Computed values

Task: estimate the DFT (r2SCAN) result for orthorhombic Sm$_5$NiBi$_2$ intermetallic (Pbam, No. 55).
Answer: compression modulus 56 GPa

Q: What does DFT (r2SCAN) give for TiMoN2 (Pnma)?
A: The compression modulus is 332 GPa.

Q: What does DFT (r2SCAN) give for Na2BiNbO6 (R-3)?
A: The compression modulus is 77 GPa.

Q: What does r²SCAN+rVV10 give for La3GaSe6 (Cmc21)?
A: The compression modulus is 53 GPa.

Task: estimate the DFT (r2SCAN) result for trigonal Ti$_3$ReAl$_2$ intermetallic (P-3m1, No. 164).
Answer: compression modulus 160 GPa

Task: estimate the r²SCAN+rVV10 result for orthorhombic nickel titanium fluoride (NiTiF$_8$) (P2$_1$2$_1$2, No. 18) (spin polarisation off).
Answer: compression modulus 38 GPa

Q: What does r²SCAN+rVV10 give for tetragonal AuIn$_3$As$_2$Te$_2$ (P-4m2, No. 115)?
A: The compression modulus is 54 GPa.

Task: estimate the DFT (r2SCAN) result for tetragonal magnesium cobalt germanide (MgCoGe) (P4/nmm, No. 129).
Answer: compression modulus 89 GPa

Task: estimate the DFT (r2SCAN) result for monoclinic MgAl$_2$SiN$_4$ (Pc, No. 7).
Answer: compression modulus 199 GPa

Task: estimate the DFT (r2SCAN) result for cubic barium scandium tungsten oxide (Ba$_3$Sc$_2$W$_2$O$_{12}$) (Pn-3m, No. 224).
Answer: compression modulus 162 GPa

Q: What does DFT (r2SCAN) give for orthorhombic manganese iron rhodium antimonide (Mn$_2$FeRh$_4$Sb) (Pmmn, No. 59)?
A: The compression modulus is 190 GPa.

Q: What does DFT (r2SCAN) give for Zn2SnSiN4 (Pc)?
A: The compression modulus is 178 GPa.